SOGGA predicts that AsBaIrO6 (space group #149) has a formation energy of -1.6 eV per atom.
PET-OMAD-S (machine-learned potential) gives As4Ga2In5Sb3 (space group #160) a formation energy of -0.1 eV per atom.